At the r²SCAN+D3(BJ)+SOC level, a (001)-oriented surface of orthorhombic Y₆Ru₅Ag in Immm, #71 (21.5 Å thin film) shows a density of states within about 0.2 eV of the Fermi energy of 0.630 states/eV per atom.
At the PBEsol level, a (110)-oriented surface of cubic MgIrAgIn in F4̄3m, #216 (4.6 Å thin film) shows a density of states within about 0.2 eV of the Fermi energy of 0.541 states/eV per atom.
According to PBEsol, orthorhombic Ca₂Al₃ in Fdd2, #43 has a density of states within about 0.2 eV of the Fermi energy of 0.492 states/eV per atom, an arithmetic mean of the Voigt and Reuss shear moduli of 28.92 GPa, an aggregate Young's modulus Y (VRH) of 71.91 GPa, a Poisson's ratio (Voigt–Reuss–Hill average) of 0.243, a longitudinal wave velocity of the polycrystalline aggregate of 6.158 km s⁻¹ and a shear sound speed (polycrystalline) of 3.587 km s⁻¹.
At the PBEsol level, the (100) surface of Ni5Ge in Cmmm (5.3 Å film) shows a density of states within about 0.2 eV of the Fermi energy of 1.328 states/eV per atom, a spin polarization P close to the Fermi level of -45.23 % and a largest atomic spin magnetic moment of 0.414 Bohr magnetons.